With r2SCAN+rVV10//rev-vdW-DF2, we obtain for the reaction Al(C2H5)* → Al* + C2H5* on Al-terminated RuAl(100) (remark: this method puts whole depositions too far uphill) a reaction energy E_rxn, non-interacting separate adsorbates of -0.06 eV. Calculations on the reaction C6H5S* + H* → PhSH at a full inhibitor layer of benzenethiol (bound by PhSH + OH* → C6H5S* + H2O; 2.7 per nm²) on amorphous Al2O3 with 7.2 OH per nm² (1.11 nm² cell) with ωB97M-V//r2SCAN+rVV10 (remark: r2SCAN+rVV10 missed its lab check on layers' densities and losses; one patch of a glass that a learned potential made; other bonds change too; the reference surface relaxed to a lower form; the slab has a lower form) yield an energy of reaction to the separated products of 0.69 eV and a by-product desorption energy of 0.84 eV. With ωB97M-V//r2SCAN+rVV10, we obtain for the reaction [C2H3O2]* + Ru(dmbd)(CO)3 → [C2H3O2]Ru(dmbd)(CO)2* + CO (Ru(dmbd)(CO)3 = tricarbonyl(2,3-dimethylbutadiene)ruthenium) at a full inhibitor layer of acetic acid (bound by AcOH + OH* → C2H3O2* + H2O; 3.4 per nm²), less one molecule per cell, on amorphous SiO2 surface with an OH density of 4.1 nm⁻² (simulation cell cross-section 1.45 nm²) (remark: not checked against measurements; one patch of a glass that a learned potential made; the slab has a lower form) an energy of the adsorbed products relative to the separated reactants of 0.34 eV and an overall energy change of reaction from isolated reactants to isolated products of 0.54 eV. Calculations on CH2OH(ads) → CHOH(ads) + H(ads) on the Ir(111) surface with optB88-vdW//rev-vdW-DF2 (remark: not checked against measurements) yield a reaction energy E_rxn, non-interacting separate adsorbates of -0.29 eV. Calculations on Si3H8* + F* → SiH3SiH2SiH2* + HF* on Si-terminated TaSi2(10-12) with RPBE//rev-vdW-DF2 (remark: not checked against measurements) yield a reaction energy E_rxn, non-interacting separate adsorbates of 0.47 eV. Calculations on the reaction Cl* + H* → HCl(g) (recombinative desorption) at two neighbouring top atoms (C-Cl and C-H) on otherwise H-covered 4H-SiC(000-1) (0.98 nm² cell) with HSE06-D3(BJ)//r2SCAN+rVV10 (remark: not checked against measurements) yield a reaction energy ΔEr to the isolated products of 3.69 eV. With rev-vdW-DF2, we obtain for decomposition of adsorbed COOH to adsorbed CO and adsorbed OH on the Ni(111) surface (remark: not checked against measurements) a reaction energy E_rxn, non-interacting separate adsorbates of -1.06 eV. With RPBE//rev-vdW-DF2, we obtain for *CHC(CF3)O + *O → *CC(CF3)O + *OH on Rh(111) (remark: not checked against measurements) a reaction energy E_rxn, non-interacting separate adsorbates of 0.28 eV. With optB88-vdW//r2SCAN+rVV10, we obtain for the reaction SiMe3(NMe2) → SiMe3* + NMe2* (SiMe3(NMe2) = (dimethylamino)trimethylsilane) on (001)-oriented monoclinic HfO2 with an aminated surface of 3.8 NH2 bridges and 3.8 OH bridges per nm² (simulation cell cross-section 1.06 nm²) (remark: not checked against measurements; the slab has a lower form) an energy of the adsorbed products relative to the separated reactants of 0.17 eV. With optB88-vdW//rev-vdW-DF2, we obtain for SiBr2Cl(ads) → SiBr2(ads) + Cl(ads) on Si-terminated Mo5Si3(110) (remark: not checked against measurements) a reaction energy E_rxn, non-interacting separate adsorbates of -0.88 eV. Calculations on the reaction Me* → CH2* + H* (ligand's decomposition on a metal; following CH4 → Me* + H) on unpassivated Ru(0001) surface (periodic surface cell, 1.01 nm²) with r2SCAN+rVV10 (remark: not checked against measurements) yield a ΔE_rxn of -0.21 eV. Calculations on the reaction H* + H* → H2(g) (recombinative desorption) at an adatom and the nearest rest atom (N-H and Ga-H) on H-covered GaN(0001)-2×2 with N adatoms (1.05 nm² cell) with r2SCAN+rVV10 (remark: not checked against measurements) yield a reaction energy ΔEr to the isolated products of 3.05 eV, an energy change of reaction up to the adsorbed products of 2.87 eV and a product desorption energy of 0.17 eV. With rev-vdW-DF2//r2SCAN+rVV10, we obtain for the reaction MoCl5 → MoCl4* + Cl* at a full inhibitor layer of butylamine (bound by BuNH2 → C4H10N* + ½ H2; 5.9 per nm²), less one molecule per cell, on clean (110) facet of Mo (simulation cell cross-section 1.54 nm²) (remark: not checked against measurements; other bonds change too) an energy of the adsorbed products relative to the separated reactants of -4.90 eV. With rev-vdW-DF2, we obtain for the reaction (Cp)* → cyclo[CCHCHCHCH]* + H* on Al-terminated θ-CuAl2(001) (remark: not checked against measurements) a reaction energy E_rxn, non-interacting separate adsorbates of 0.01 eV. Calculations on the reaction CH3Cl* → CH3* + Cl* on Al/Sc-terminated Al3Sc(111) with RPBE//rev-vdW-DF2 (remark: not checked against measurements) yield a reaction energy E_rxn, non-interacting separate adsorbates of -1.44 eV. With rev-vdW-DF2, we obtain for SiHCl3* → SiHCl2* + Cl* on the Mo/Si-terminated (110) surface of tetragonal MoSi2 (remark: not checked against measurements) a reaction energy E_rxn, non-interacting separate adsorbates of -0.27 eV.